Crystal; System; Method; In-P Wiberg bond order (bond to the leaving group); Intrinsic atomic orbital charge on the central In [e]; Intrinsic atomic orbital charge on the leaving P [e]
second transition state for In–P bond breaking in InP etching by liquid water (cluster model InCl2(H2O)-PH2); "3 further explicit waters, in pure water, hydrolysis; at this point: In-P breaks"; ωB97M-V/SMD//B3LYP-D4; 0.12; 1.29; 0.08
the first transition state in the aqueous cleavage of the In-P bond of In(OH)2(H2O)-PH2 (a cluster model of InP) by water; "3 further explicit waters, in pure water, hydrolysis; at this point: H transfer"; ωB97M-V/SMD//B3LYP-D4; 0.69; 1.45; -0.05